Simulation summary

r²SCAN predicts that ScHf₃Zr₂N₆ (space group C2/m, no. 12) has a reflectance (450 nm) of 71 %, a reflectance (550 nm) of 88 %, a reflectance (633 nm) of 90 % and a reflectance (650 nm) of 91 %.
r²SCAN predicts that ScRhCuIn (space group F4̄3m, no. 216) has a reflectance (450 nm) of 45 %, a reflectance (550 nm) of 39 %, a reflectance (633 nm) of 46 % and a reflectance (650 nm) of 48 %.
r²SCAN predicts that GdRuC₂ (space group Cmcm, no. 63) has a reflectance (450 nm) of 46 %, a reflectance (550 nm) of 49 %, a reflectance (633 nm) of 45 % and a reflectance (650 nm) of 45 %.
r²SCAN gives CaPd₄In (space group F4̄3m, no. 216) a reflectance (450 nm) of 63 %, a reflectance (550 nm) of 66 %, a reflectance (633 nm) of 63 % and a reflectance (650 nm) of 65 %.
r²SCAN gives Sc2NiSi3 (space group Fmmm) a reflectance (450 nm) of 46 %, a reflectance (550 nm) of 48 %, a reflectance (633 nm) of 52 % and a reflectance (650 nm) of 53 %.
r²SCAN gives Sr3Ir2Ge4 (space group C2/m) a reflectance (450 nm) of 42 %, a reflectance (550 nm) of 42 %, a reflectance (633 nm) of 40 % and a reflectance (650 nm) of 41 %.
r²SCAN gives Hf12Al3Sn (space group P4/mmm) a reflectance (450 nm) of 54 %, a reflectance (550 nm) of 59 %, a reflectance (633 nm) of 57 % and a reflectance (650 nm) of 57 %.
r²SCAN predicts that CaMgAuGa (space group Cmc2₁, no. 36) has a reflectance (450 nm) of 59 %, a reflectance (550 nm) of 53 %, a reflectance (633 nm) of 49 % and a reflectance (650 nm) of 49 %.